First-principles data

formula  system  method  remark  ²⁵Mg quadrupolar coupling constant CQ [MHz]  net unpaired spin inside the atomic Voronoi polyhedron [electrons]
MgO  nitrogen dopant on an oxygen site paired with a gallium dopant on a magnesium site, charge -1, spin 1/2, about C4v symmetry, nucleus: Mg with 6 O at 2.02 to 2.11 Å, 4.24 Å from the atom with the most spin, mean of 4 alike  r2SCAN on HSE06 geometries  this charge is never the stable one  -4.23  0.008